HCOOH(ads) → COOH(ads) + H(ads) on Ru(10-15) at an O precoverage of 8.9 nm⁻², cell cross-section 1.35 nm^2
functional: optB88-vdW//rev-vdW-DF2
remark: the same calculation in rev-vdW-DF2 missed its lab check on clean surfaces' barriers; the layer rearranges into a higher form than its reference, and a lower one may exist; the search may have missed a lower arrangement of the layer; the clean surface's value is doubtful
change in transition-state energy from the clean surface, with both energies relative to the gas: 1.13 eV